Simulation summary

LiAg2Cd (P4/mmm) by GGA-PBEsol => formation enthalpy -0.15 eV per atom
NaS2 (I-42d) by HSE06@PBE => computed E_gap 3.04 eV
ScAl3N4 (Pm-3m) by PET-MAD-S 1.6 (machine-learned potential) => Debye temperature derived from elastic moduli 1100 K
MgSn3Se4 (Pm-3m) by MACE-MPA-0 (machine-learned potential) (remark: doubtful: the cell and its end members may not have kept one structure) => E_mix (ref. SnSe and MgSe, both Fm-3m) 57.36 meV atom⁻¹
AlNbO4 (Cmmm), (010) surface, 6.6 Å film by optB86b-vdW => EA 4.36 eV
In2GaSe2S (Cm), atomically thin sheet, 1-layer-thick film by PBE+D3(BJ) (remark: doubtful) => EA 4.21 eV
monoclinic zirconia, neutral zirconium self-interstitial (Zr_i), supercell size: 24 atoms by GGA-PBE => largest displacement of a host atom 0.528 Å
RhPd2 (P-3m1), (0001) surface, 20.2 Å film by GGA-PBE => workfunction 5.08 eV